Pd6Ge2S (space group P-62m), manganese-on-palladium substitution (4-fold site), doped with 5.56% manganese
functional: r2SCAN
DOS within ~0.4 eV of EF: 0.355 states/eV per atom
spin polarisation near the Fermi level: -2.61 %
net magnetic moment of the simulation cell (spin only): 1.868 μ_B
maximum site-projected spin moment: 2.733 μ_B

TiMnIrZn, film, in (110) orientation,, thickness ≈ 8 Å, Zr substituted for the outermost Ti
functional: PBEsol+DMFT
calculated bandgap energy: 0.00 eV

Eu3GaO6 (space group Cmc21), neutral oxygen vacancy defect (site 4 of 4), 40-site supercell, all Δμ = 0 relative to the elemental phases
functional: MACE-MPA-0+D3(BJ) (machine-learned potential)
formation energy: 1.66 eV

TiTaO4 (space group P2/c), (001) surface plane, 10.0 Å thick
functional: PBEsol
remark: doubtful
WF: 4.08 eV

WRu3Si2 (space group P4/mmm), Ge substituting for Si, 5.56% Ge
functional: EV93
remark: doubtful
DOS within ~0.4 eV of EF: 0.428 states/eV per atom

RuCoCu2Al5 (space group Imm2), (010) surface plane, 12.3 Å thick
functional: MS-PBEl
remark: doubtful
WF: 4.24 eV

In4Se3S, gallium-on-indium substitution (site 1 of 4) in a sheet, doped with 12.5% gallium
functional: HSE06
calculated largest spacing between adjacent energy levels near the Fermi level: 2.333 eV
calculated ε(lowest unoccupied) − ε(highest occupied): 2.333 eV

Sc3GeS2 (space group Immm), (001) surface plane, 5.6 Å thick
functional: r2SCAN+SOC
DOS within ~0.2 eV of EF: 0.540 states/eV per atom